Calculated properties

Task: estimate the BEEF-vdW result for BaRu2Sb2 (space group No. 139) (compare: mixture).
Answer: E_f (BEEF-vdW) -0.417 eV atom⁻¹, BEEF-vdW ensemble standard deviation of the formation energy 0.101 eV atom⁻¹, spread in the energy relative to the mixture of competing phases 59 meV atom⁻¹ and fraction of the ensemble in which it is lower in energy than the mixture of competing phases 18 %